First-principles data

## WMoP2N2 in #26, (001) surface
r2SCAN results
remark: may be polar
surface formation energy: 2.1 J m⁻²

## NaBC in #187, (0001) surface
r2SCAN results
surface formation energy: 0.8 J m⁻²